{"formula": "Sr4As2ClBr", "sg": "P-1, triclinic", "case": "P-1 order", "xc": "HSE06", "formation energy per atom [eV atom⁻¹]": -1.80}